Y₃GeN₂ (P6₃/mmc) by r2SCAN+rVV10 => calculated density 5.80 g/cc, energy above the convex hull of competing phases 108 meV atom⁻¹, E_coh 6.03 eV atom⁻¹, density of states at the Fermi level 0.17 per eV per atom